monoclinic Zr3Ti6CN2 (space group C2/m), +1.6% biaxial strain in the (001) plane / PBEsol (remark: without LO-TO splitting) / highest-frequency Γ mode without LO–TO splitting: 662 1/cm
rhombohedral MgBiO3 (space group R-3), -2% biaxial strain in the (10-10) plane / r2SCAN+D4 / V/N: 13 Å³/atom
trigonal MgYAlGe2 (space group P3m1) / MACE-MPA-0 (machine-learned potential) / V/N: 22 Å³/atom
orthorhombic SrAg2AlGe (space group Imm2) / PBEsol / N(E) within ~0.2 eV of E_F: 0.406 states/eV per atom / Voigt–Reuss–Hill shear modulus: 27.45 GPa / Hill-averaged Young's modulus: 72.80 GPa / Voigt-Reuss-Hill Poisson ratio ν_VRH: 0.326 / longitudinal wave velocity of the polycrystalline aggregate: 4.092 km s⁻¹ / polycrystalline transverse sound velocity: 2.079 km s⁻¹
orthorhombic GaAl2P3 (space group Imm2), -2% uniaxial strain along [100] / GFN1-xTB (tight binding) / ΔE vs. the undeformed cell: 2.850 meV per atom / σ_uniaxial (tensile > 0): -2.150 GPa
orthorhombic ordered FrCs3Te1.5Se0.5 (space group Fmm2) / PBEsol / V/N: 55 Å³/atom
tetragonal AuInSb2 (space group P4/mmm) / LDA (remark: doubtful) / ⟨v_F⟩: 7.774 10⁵ m/s
Mg3HgO4 (space group Pmmm) / HSE06 / D_calc: 6.486 g/cm3 / ⟨d_NN⟩: 2.122 Å / length of lattice vector a: 3.096 Å / b-axis lattice constant: 4.379 Å / unit-cell parameter c: 6.373 Å / average of the 6 shortest interatomic distances from the Hg site: 2.330 Å